At the r2SCAN level, the (100) surface of Ti3CN2 (C2/m) (9.0 Å film) shows a mean nearest-neighbour (NN) spacing of 2.046 Å, a slab thickness between the outermost nuclei of 7.598 Å and a shortest interatomic distance of 1.986 Å.
According to PBE+D3(BJ), an ultrathin sheet of ScSbTe₃ (P2/m) (number of layers: 1) has a valence band maximum below the vacuum level of 5.2 eV.
At the r2SCAN level, a (010)-oriented surface of WP₂ (Cmc2₁) (film thickness 5.6 Å) (remark: doubtful: it includes the strain energy of another functional's geometry) shows a surface energy γ of 1.5 J m-2.
At the SCAN level, a (001) slab of WSi₂ (t ≈ 12 Å, outermost Si atoms replaced with As) shows a calculated bandgap of 0.0 eV.